First-principles data

180° ferroelectric domain wall parallel to (100) in the polar orthorhombic (Pca2_1) phase of ZrO$_{2}$, with the tetragonal pattern kept and the polar layers in register; r2SCAN+rVV10; Zr mean bond length (domain interior) 2.160 Å; d$_{mean}$(Zr) at the domain wall 2.157 Å; ⟨d(Zr)⟩, saddle point of wall motion 2.167 Å